Calculated properties

Calculations on ordered Ba0.5Sr0.5MgAg (#42) with vdW-DF3-opt2 (remark: doubtful: it includes the strain energy of another functional's geometry) yield an energy of mixing from BaMgAg and SrMgAg in the I4/mmm structure of 1.510 meV/atom.